Calculated properties

r2SCAN+rVV10 predicts that NH<sub>3</sub> adsorbed on the bare (10-10) facet of Ru (adsorbed without dissociation, 1.09/nm²) has a shortest N(adsorbate)-Ru(surface) bond length of 2.18 angstrom and a largest Δd(N-H) on adsorption of 0.002 angstrom.